{"compound": "a-HfO2 with a surface OH coverage of 6.7 per nm²", "system": "reaction Mo(cht)(CO)3 → Mo(cht)(CO)2* + CO (Mo(cht)(CO)3 = tricarbonyl(cycloheptatriene)molybdenum), 1.19 nm² surface unit cell, gas-phase pressure of 10 Pa", "method": "transition-state theory on rev-vdW-DF2//r²SCAN+rVV10", "remark": "this method missed its lab check on sticking probabilities; one patch of a glass that a learned potential made; the saddle may be that of another motion", "lg(r_net / s⁻¹) per site, competing pathways excluded, T = 150 °C": -13.2, "lg(r_net / s⁻¹) per site, competing pathways excluded, T = 250 °C": -11.2, "lg(r_net / s⁻¹) per site, competing pathways excluded, T = 350 °C": -9.8, "lg(r_net / s⁻¹) per site, competing pathways excluded, T = 450 °C": -8.7}